Calculated properties

We ran r2SCAN+rVV10 on a 3-atom Cu cluster on TiN(111) terminated by a complete NH layer at the positions of the next N layer (most stable three-dimensional or standing geometry) (remark: an idealized termination) and found that its shortest Cu-Cu distance within the cluster is 2.29 Å, its shortest distance to a surface N atom is 1.93 Å, its net Bader charge on the cluster is 0.57 e, its net Hirshfeld spin moment on the cluster is 0.0 μB and its adhesion energy against the free cluster frozen in this shape (positive if bound) is 3.32 eV. We ran GGA-PBEsol on a 5-atom copper nucleus on clean θ-TaN(0001) (Ta-terminated) (most stable of the structures adsorbed flat) and found that its shortest Cu-Cu distance within the cluster is 2.56 Å, its shortest distance to a surface Ta atom is 2.45 Å, its net Bader charge on the cluster is -1.85 e, its net Hirshfeld spin moment on the cluster is 0.0 μB and its adhesion energy against the free cluster frozen in this shape (positive if bound) is 13.38 eV. We ran r2SCAN+rVV10 on a 5-atom Cu cluster on Ru(0001), with a full layer of H in fcc hollows (most stable three-dimensional or standing geometry) and found that its shortest Cu-Cu distance within the cluster is 2.33 Å, its shortest distance to a surface H atom is 1.85 Å, its net Bader charge on the cluster is 0.87 e, its net Hirshfeld spin moment on the cluster is 0.0 μB and its adhesion energy against the free cluster frozen in this shape (positive if bound) is 7.59 eV. We ran r2SCAN+rVV10 on a 5-atom copper cluster adsorbed on the (2×1)-reconstructed Si(100) surface passivated by one OH and one H per dimer, with all OH aligned on one side of the row (most stable three-dimensional or standing geometry) (remark: an atom lies within the surface) and found that its shortest Cu-Cu distance within the cluster is 2.29 Å, its shortest distance to a surface H atom is 1.65 Å, its net Bader charge on the cluster is 0.05 e, its net Hirshfeld spin moment on the cluster is 0.0 μB and its adhesion energy against the free cluster frozen in this shape (positive if bound) is 5.61 eV. We ran r2SCAN+rVV10 on Cu4 cluster on Cu(111) (most stable three-dimensional or standing geometry) and found that its shortest Cu-Cu distance within the cluster is 2.36 Å, its shortest distance to a surface Cu atom is 2.41 Å, its net Bader charge on the cluster is 0.13 e, its net Hirshfeld spin moment on the cluster is 0.0 μB and its adhesion energy against the free cluster frozen in this shape (positive if bound) is 7.22 eV. We ran r2SCAN+rVV10 on a supported Cu5 cluster on the bare (10-10) facet of ZnO in the wurtzite (B4) structure (most stable three-dimensional or standing geometry) and found that its shortest Cu-Cu distance within the cluster is 2.31 Å, its shortest distance to a surface O atom is 1.95 Å, its net Bader charge on the cluster is 0.82 e, its net Hirshfeld spin moment on the cluster is 0.0 μB and its adhesion energy against the free cluster frozen in this shape (positive if bound) is 5.85 eV. When Cu_3 on monolayer h-BN (most stable three-dimensional or standing geometry) is calculated with r2SCAN+rVV10, the shortest Cu-Cu distance within the cluster is 2.26 Å, the shortest distance to a surface N atom is 2.00 Å, the net Bader charge on the cluster is 0.00 e, the net Hirshfeld spin moment on the cluster is 0.9 μB and the adhesion energy against the free cluster frozen in this shape (positive if bound) is 1.27 eV. When a 2-atom Cu cluster on bare Ge(100), with buckled dimers (p(2×2)) (lowest flat-lying form) is calculated with r2SCAN+rVV10 (remark: an atom lies within the surface), the shortest Cu-Cu distance within the cluster is 2.69 Å, the shortest distance to a surface Ge atom is 2.40 Å, the net Bader charge on the cluster is 0.10 e, the net Hirshfeld spin moment on the cluster is 0.0 μB and the adhesion energy against the free cluster frozen in this shape (positive if bound) is 5.24 eV. We ran r2SCAN+rVV10 on an adsorbed copper cluster of 4 atoms on clean TaC(100) (most stable of the structures adsorbed flat) and found that its shortest Cu-Cu distance within the cluster is 2.36 Å, its shortest distance to a surface C atom is 1.93 Å, its net Bader charge on the cluster is -0.14 e, its net Hirshfeld spin moment on the cluster is 0.0 μB and its adhesion energy against the free cluster frozen in this shape (positive if bound) is 7.76 eV. When a 2-atom Cu cluster on fluorinated α-Al2O3(0001), with 15.3 bridging F per nm² (lowest heaped or upright form) is calculated with r2SCAN+rVV10, the shortest Cu-Cu distance within the cluster is 2.18 Å, the shortest distance to a surface F atom is 2.18 Å, the net Bader charge on the cluster is 0.03 e, the net Hirshfeld spin moment on the cluster is 0.0 μB and the adhesion energy against the free cluster frozen in this shape (positive if bound) is 0.39 eV. When a 3-atom Cu cluster on Rh(111) (lowest heaped or upright form) is calculated with GGA-PBEsol, the shortest Cu-Cu distance within the cluster is 2.30 Å, the shortest distance to a surface Rh atom is 2.49 Å, the net Bader charge on the cluster is 0.27 e, the net Hirshfeld spin moment on the cluster is 0.0 μB and the adhesion energy against the free cluster frozen in this shape (positive if bound) is 5.49 eV. When Cu5 cluster on freestanding monolayer MoS2 with one in 16 top S atoms missing (most stable of the structures adsorbed flat) is calculated with r2SCAN+rVV10 (remark: the flat form isn't level), the shortest Cu-Cu distance within the cluster is 2.27 Å, the shortest distance to a surface S atom is 2.19 Å, the net Bader charge on the cluster is 0.79 e, the net Hirshfeld spin moment on the cluster is 0.1 μB and the adhesion energy against the free cluster frozen in this shape (positive if bound) is 5.30 eV. When a 6-atom Cu cluster on bare RuO2(110) (lowest flat-lying form) is calculated with GGA-PBEsol (remark: the slab's magnetism may be an artefact), the shortest Cu-Cu distance within the cluster is 2.33 Å, the shortest distance to a surface O atom is 1.91 Å, the net Bader charge on the cluster is 1.95 e, the net Hirshfeld spin moment on the cluster is 0.0 μB and the adhesion energy against the free cluster frozen in this shape (positive if bound) is 9.55 eV. When a 6-atom Cu cluster on the bare α-MoO3(010) surface (most stable three-dimensional or standing geometry) is calculated with r2SCAN+rVV10 (remark: may include a change of the surface itself), the shortest Cu-Cu distance within the cluster is 2.25 Å, the shortest distance to a surface O atom is 1.83 Å, the net Bader charge on the cluster is 2.10 e, the net Hirshfeld spin moment on the cluster is 0.0 μB and the adhesion energy against the free cluster frozen in this shape (positive if bound) is 7.34 eV. When a cluster of 2 Cu atoms on a WS2 monolayer (most stable three-dimensional or standing geometry) is calculated with r2SCAN+rVV10, the shortest Cu-Cu distance within the cluster is 2.22 Å, the shortest distance to a surface S atom is 2.28 Å, the net Bader charge on the cluster is 0.18 e, the net Hirshfeld spin moment on the cluster is 0.0 μB and the adhesion energy against the free cluster frozen in this shape (positive if bound) is 1.54 eV. We ran r2SCAN+rVV10 on an adsorbed copper cluster of 3 atoms on clean GaN(10-10) (most stable three-dimensional or standing geometry) and found that its shortest Cu-Cu distance within the cluster is 2.28 Å, its shortest distance to a surface N atom is 1.87 Å, its net Bader charge on the cluster is 0.41 e, its net Hirshfeld spin moment on the cluster is 0.3 μB and its adhesion energy against the free cluster frozen in this shape (positive if bound) is 4.23 eV. When the Cu_3 cluster on a 1T-SnS2 monolayer (most stable three-dimensional or standing geometry) is calculated with r2SCAN+rVV10, the shortest Cu-Cu distance within the cluster is 2.31 Å, the shortest distance to a surface S atom is 2.18 Å, the net Bader charge on the cluster is 0.97 e, the net Hirshfeld spin moment on the cluster is 0.0 μB and the adhesion energy against the free cluster frozen in this shape (positive if bound) is 4.17 eV. When an adsorbed copper cluster of 6 atoms on clean ZrN(100) (most stable of the structures adsorbed flat) is calculated with r2SCAN+rVV10 (remark: the flat form isn't level), the shortest Cu-Cu distance within the cluster is 2.34 Å, the shortest distance to a surface N atom is 1.97 Å, the net Bader charge on the cluster is -1.15 e, the net Hirshfeld spin moment on the cluster is 0.0 μB and the adhesion energy against the free cluster frozen in this shape (positive if bound) is 8.61 eV. We ran r2SCAN+rVV10 on a cluster of 4 Cu atoms on α-cristobalite SiO2(101) with 4.9 surface F per nm² (most stable three-dimensional or standing geometry) and found that its shortest Cu-Cu distance within the cluster is 2.22 Å, its shortest distance to a surface O atom is 2.07 Å, its net Bader charge on the cluster is 0.10 e, its net Hirshfeld spin moment on the cluster is 0.0 μB and its adhesion energy against the free cluster frozen in this shape (positive if bound) is 0.88 eV. When a 5-atom Cu cluster on bare CoSi2(111), ending in a Si-Co-Si trilayer (most stable of the structures adsorbed flat) is calculated with r2SCAN+rVV10, the shortest Cu-Cu distance within the cluster is 2.48 Å, the shortest distance to a surface Si atom is 2.34 Å, the net Bader charge on the cluster is 0.05 e, the net Hirshfeld spin moment on the cluster is 0.0 μB and the adhesion energy against the free cluster frozen in this shape (positive if bound) is 15.40 eV. When an adsorbed copper cluster of 5 atoms on clean NiAl(110) (most stable three-dimensional or standing geometry) is calculated with r2SCAN+rVV10, the shortest Cu-Cu distance within the cluster is 2.32 Å, the shortest distance to a surface Al atom is 2.34 Å, the net Bader charge on the cluster is -1.37 e, the net Hirshfeld spin moment on the cluster is 0.0 μB and the adhesion energy against the free cluster frozen in this shape (positive if bound) is 8.88 eV. We ran r2SCAN+rVV10 on a 4-atom Cu cluster on bare GaAs(110) (lowest flat-lying form) (remark: an atom lies within the surface; the flat form isn't level) and found that its shortest Cu-Cu distance within the cluster is 2.41 Å, its shortest distance to a surface Ga atom is 2.38 Å, its net Bader charge on the cluster is 0.39 e, its net Hirshfeld spin moment on the cluster is 0.0 μB and its adhesion energy against the free cluster frozen in this shape (positive if bound) is 7.67 eV. When a 2-atom Cu cluster on bare hexagonal La2O3(0001) (most stable of the structures adsorbed flat) is calculated with r2SCAN+rVV10, the shortest Cu-Cu distance within the cluster is 2.22 Å, the shortest distance to a surface O atom is 1.94 Å, the net Bader charge on the cluster is -0.03 e, the net Hirshfeld spin moment on the cluster is 0.0 μB and the adhesion energy against the free cluster frozen in this shape (positive if bound) is 2.24 eV. When a 4-atom Cu cluster on bare bixbyite In2O3(111) (lowest flat-lying form) is calculated with r2SCAN+rVV10, the shortest Cu-Cu distance within the cluster is 2.31 Å, the shortest distance to a surface O atom is 1.86 Å, the net Bader charge on the cluster is 1.09 e, the net Hirshfeld spin moment on the cluster is 0.0 μB and the adhesion energy against the free cluster frozen in this shape (positive if bound) is 5.12 eV. When the Cu_6 cluster on a 1T-PtSe2 monolayer (most stable three-dimensional or standing geometry) is calculated with r2SCAN+rVV10, the shortest Cu-Cu distance within the cluster is 2.35 Å, the shortest distance to a surface Se atom is 2.37 Å, the net Bader charge on the cluster is 0.74 e, the net Hirshfeld spin moment on the cluster is 0.0 μB and the adhesion energy against the free cluster frozen in this shape (positive if bound) is 4.42 eV. When Cu cluster with 4 atoms on Ag(111) (most stable of the structures adsorbed flat) is calculated with r2SCAN+rVV10, the shortest Cu-Cu distance within the cluster is 2.41 Å, the shortest distance to a surface Ag atom is 2.51 Å, the net Bader charge on the cluster is 0.13 e, the net Hirshfeld spin moment on the cluster is 0.0 μB and the adhesion energy against the free cluster frozen in this shape (positive if bound) is 6.07 eV. We ran r2SCAN+rVV10 on a 5-atom Cu cluster on bare rutile TiO2(110) (lowest heaped or upright form) (remark: depends on the slab's thickness) and found that its shortest Cu-Cu distance within the cluster is 2.29 Å, its shortest distance to a surface O atom is 1.93 Å, its net Bader charge on the cluster is 1.15 e, its net Hirshfeld spin moment on the cluster is 0.0 μB and its adhesion energy against the free cluster frozen in this shape (positive if bound) is 5.05 eV.